First-principles data

compound & symmetry & system & functional & remark & result \\
\hline
BP & F-43m & Be on B's site at the coherent twin boundary on (111), a rotation twin, charge -1 & PBEsol on rescaled r²SCAN geometries (VASP) & not checked against measurements; uncertain by about 0.005 eV from the potential step across the fault & dopant segregation energy at the site closest to the fault plane, taken from the side of the polar fault with the lower dopant energy, negative values meaning segregation is favored -0.025 eV; minimum segregation energy over sites near the planar fault, for the side of the polar fault on which the defect has the lower energy, negative if bound to the fault -0.050 eV \\
gaseous MoO(SiHCl2)Cl2 & - & - & ωB97M-V//ωB97X-D3(BJ) & - & multiplicity of the electronic ground state 2 \\
aluminum nitride & - & B–Li defect pair (BAl–LiAl), charge -1, C1 symmetry, local vibrational mode: the only one found about its light atoms, mostly of atoms other than the defect's B and Li, in a phonon gap & r²SCAN & its lab check passed, but had no case like this; further local modes may be missing & ω_harm 599 cm-1 \\
HfZrO4 & Pc & Ta on Hf's site next to interstitial H, polar orthorhombic phase, Hf and Zr in alternate (001) planes, charge +1, spin 1/2, about C1 symmetry, nucleus: Ta with 7 O at 2.01 to 2.31 Å, part of the defect and with the most spin & HSE06 & this charge is never the stable one & integrated spin magnetization in the atom's Voronoi volume 0.682 electrons; s-orbital spin population in the atom's PAW sphere 0.086 electrons; p-orbital spin population in the atom's PAW sphere 0.001 electrons; integrated d spin density inside the atomic PAW sphere 0.681 electrons; atomic f spin population ρ_f (PAW sphere) 0.001 electrons \\
monoclinic (P21/c) HfO2 with S on 3.12% of the anion sites & - & stress-free, Hf32O62S2 cell & PBEsol & not checked against measurements & energy relative to the polar o-phase (Pca2_1) -63.9 meV per formula unit \\
the gas-phase protolysis RhHCl2 + H2 → RhH2Cl + HCl & - & - & ωB97X-D3(BJ) & - & length of the first reactant's rhodium–chlorine bond undergoing reaction 2.19 angstrom; first-reactant Mayer bond order for the Rh–Cl bond that undergoes reaction 1.07; Hirshfeld stockholder charge of the first reactant's rhodium atom 0.44 e; length of the reacting H–H bond in the second reactant 0.76 angstrom; Mayer bond order (MBO) of the second reactant's reacting H–H bond 1.00 \\
ZB GaN containing 4.17% chromium (cation basis) & - & stress-free, one quasi-random Ga46Cr2N48 cell & r²SCAN+rVV10 & not checked against measurements & relative energy with respect to the wurtzite phase 14.4 meV per formula unit \\
fluorinated wurtzite ZnO(0001), with 5.6 bridging F per nm² & - & C atom (in C2H3O2; bonded to 3 H and C) of reacted acetic acid (split into C2H3O2 (on Zn) and H (on F)), coverage 0.92 per nm² & PBEsol ΔSCF on r²SCAN+rVV10 geometries & not checked against measurements; the slab has an unscreened polarization field; other products may be lower & C 1s CLS vs. the C site with 3 H and one C as bonded neighbors in gas-phase AcOH -1.01 eV \\
the reactant complex of the gas-phase protolysis Hf(CH3O)2(OH)2 + H2O → Hf(CH3O)(OH)3 + CH3OH & - & singlet & PBE0-D3(BJ)//ωB97X-D3(BJ) & not checked against measurements & ΔH_298 with respect to the isolated reactants -47.7 kJ mol⁻¹ \\
4H-silicon carbide & - & Ga–F defect pair (Ga_Si–F_i), 4H polytype, charge -1, spin 1/2, on the hexagonal site of Si, about C1 symmetry, nucleus: C with 4 Si at 1.88 to 1.89 Å, 2.81 Å from the atom with the most spin & PBEsol on HSE06 geometries & this charge is never the stable one & ¹³C Fermi contact term a 17.6 MHz; ¹³C anisotropic hyperfine parameter b (A∥ = a + 2b) 6.00 MHz; integrated spin magnetization in the atom's Voronoi volume 0.058 electrons \\
heavily doped InGaZnO4 (R3m) in which 1.4×10²¹ antimony atoms per cm³ replace 11.1% of the zinc atoms & - & crystal with Ga and Zn in separate layers, periodic array of neutral dopants, at the undoped r2SCAN lattice, site symmetry m, no spin-orbit coupling & r²SCAN & the same calculation in HSE06 missed its lab check; another form is close in energy, and other methods may prefer it & shift of the absorption onset to higher energy on filling the rigid bands of the undoped host with as many electrons 1.350 eV; optical mass m_opt of the unperturbed host bands filled to the same electron concentration 0.467 mₑ; unscreened free-carrier plasma energy from rigid filling of the undoped host's conduction bands to the same electron concentration 2.01 eV \\
elementary step cyclo[CH(SiCl2)CHCHCHCH]* → cyclo[CH(SiCl)CHCHCHCH]* + Cl* on Si-terminated C49 TiSi2(021), axes a < c < b & - & - & harmonic transition-state theory on rev-vdW-DF2 & this method missed its lab check on barriers & lg(k_fwd/s⁻¹) at 200 °C 10.0; lg(k_fwd/s⁻¹) at 300 °C 10.5; lg(k_fwd/s⁻¹) at 400 °C 10.8; lg(k_rev/s⁻¹) at 300 °C, site-normalised, unit coverages 5.4 \\
non-crystalline In-Ga oxide of metal composition In:Ga = 1:2 & - & O atom (bonded to 1 In and 2 Ga at 1.84 to 2.12 Å) (the lower in coupling of 2 such), defect-free, quenched sample 4 & r²SCAN & such values missed their lab check; a learned potential made the glass & C_Q(¹⁷O) 4.76 MHz; quadrupolar asymmetry parameter η_Q 0.25 \\
an NbOI2-type monolayer of NbOClBr (Cl above, Br below) & - & in a form that is antipolar, with alternate rows of cells reversed, on the polar form's lattice & LDA & not checked against measurements & energy referenced to the polar configuration 0.1 meV per 8-atom cell \\
β-silicon nitride & - & P interstitial (P_i), charge +2, 1 unpaired electron, no free-carrier scattering, 1e20 defects/cm³, averaged over directions & PBEsol (partly with r²SCAN force constants) + T-matrix and Boltzmann transport & the same calculation in r2SCAN missed its lab check on dopants that give free carriers; the defect's scattering is probably a little low; leaves out scattering by the defect's spin or reorientation; this method makes the pure crystal's conductivity far too high; a defect's relative effect may be much too large & lattice thermal conductivity suppression (1 − κ_L/κ_L,0) at 300 K 48 % \\
La-doped tetragonal HfO2 (P42/nmc, 6.25% cation substitution, 1.56% of O sites vacant for charge compensation) with dopants sequentially filling adjacent cation planes perpendicular to the b axis of the polar phase & - & stress-free, Hf30La2O63 cell & r²SCAN+rVV10 & the tetragonal cell is distorted, and is tetragonal only on average & effective coordination number (ECN) of La 7.3; average first-shell bond length of La 2.427 angstrom; effective coordination number (ECN) of Hf 6.6; average first-shell bond length of Hf 2.133 angstrom; effective coordination number (ECN) of O 3.3; average first-shell bond length of O 2.141 angstrom \\
the gas-phase protolysis ReF6 + N2H4 → Re(NH2NH)F5 + HF & - & - & ωB97X-D3(BJ) & - & length of the first reactant's rhenium–fluorine bond undergoing reaction 1.82 angstrom; first-reactant Mayer bond order for the Re–F bond that undergoes reaction 1.07; Hirshfeld stockholder charge of the first reactant's rhenium atom 0.92 e; R_H–N (reacting bond in reactant 2) 1.02 angstrom; H-N Mayer BO (reacting bond, reactant 2) 0.99 \\
the aqueous conversion of [Mn(H3SiO4)(OH)(H2O)4] (octahedral, sextet, ligand bound by 1 O, protonated at O ×3) to [Mn(H3SiO4)(OH)(H2O)3] (trigonal bipyramidal, sextet, ligand bound by 1 O, protonated at O ×3) & - & balanced by liquid water; ligand, in any protonation state: silicate & PBE0-D3(BJ)/SMD//B3LYP-D4 with no outer waters & not checked against measurements & Gibbs energy change under standard-state conditions at 25 °C -2.8 kJ mol⁻¹ \\
a perfect crystal of fcc Cu & - & pulled normal to (771) at 0 K with the lateral lattice held and no shear, in its smallest cell, which allows no slip & PBEsol & not checked against measurements & highest normal stress reached in ideal tensile deformation 23.0 GPa \\
aqueous oxidation of the Si-Si bond of SiH2(NH2)-SiH3 (a cluster model of silicon-rich nitride) by H2O2 & - & 3 further explicit waters, etchant at 1 mol/L, multistep oxidation & r²SCAN-D4/SMD//B3LYP-D4 & this method missed its lab check; probably overstates the barrier, as another protonated group would leave first & ΔG‡ at 25 °C (maximum rise in G from the reactants or any prior minimum) 59.7 kJ mol⁻¹; log10 k (Eyring, per bond, k in s⁻¹, 25 °C, 1 M etchant) 2.3 \\
the aqueous cleavage of the Si-Si bond of SiH(SiH3)2-SiH3 (a cluster model of silicon) by F⁻ & - & 4 further explicit waters, etchant at 1 mol/L, associative path & ωB97M-V/SMD//B3LYP-D4 & this method missed its lab check & gas-phase electronic contribution to the activation free energy at 25 °C 5.6 kJ mol⁻¹; continuum solvation contribution to the Gibbs energy of activation at 25 °C 54.8 kJ mol⁻¹; contribution of the zero-point energy change to the free energy of activation at 25 °C -7.6 kJ mol⁻¹; thermal enthalpy contribution to the Gibbs free energy of activation at 25 °C 0.8 kJ mol⁻¹; entropy term (-TΔS) of the free energy barrier at 25 °C 52.0 kJ mol⁻¹ \\
acac adsorbed on Rh(100) & - & acac: acetylacetonate & r²SCAN+rVV10//rev-vdW-DF2 & the same calculation in rev-vdW-DF2 missed its lab check & formation energy w.r.t. CH4(g) + H2O(g) + H2(g) 4.02 eV \\
monoclinic ZrO2 & P21/c & interstitial Zr, net spin 1 μB at charge +1 and 0 μB at charge 0 & r²SCAN & the host also self-traps holes; such values missed their lab check & PL band width W(0 K) for hole capture by the 0 state 0.43 eV \\
ZrSiO4 & I41/amd & vacancy of Si, net spin 0 μB at charge -2 and 1 μB at charge -3, in a metastable form at charge -2 & r²SCAN + one-dimensional multiphonon theory with HSE06 coupling & one charge is never the lowest (negative U); a lower electronic state was found; the carrier changes its orbital on the way; one vibration describes it poorly; from an extrapolated curve; the repulsion is overstated; such values missed their lab check badly, and real capture can be far faster & direct NMP electron capture cross section, 300 K, charge state -2 4.3e-23 cm² \\